DFT results

Task: estimate the PBEsol result for InGa2Al2As5 (R3m) (remark: without LO-TO splitting).
Answer: highest phonon wavenumber at q = 0 (without LO–TO splitting) 369 cm-1

Task: estimate the HSE03 result for chalcopyrite ZnSnSb2.
Answer: calculated energy gap 0.4 eV
Experimentally, it has a band gap of 0.4 eV (chalcopyrite).